Calculated properties

trigonal Co3Na2S6 (space group P-31m, No. 162) | DFT-PBE | share of S p in the states at the Fermi level 50 %